DFT results

Formula  Symmetry  System  Functional  Result
(1 0 0)-oriented Bi1 Br5 Sr4 surface  C2/m  9.2-Å-thick slab  r²SCAN  surface formation energy 0.17 J m-2
Ba2 Ca1 F6  Immm  Ba-site Sr, site fraction 1/8  HSE06  calculated widest gap in the density of states around EF 8.675 eV; calculated energy of the lowest unoccupied state relative to the highest occupied state 8.675 eV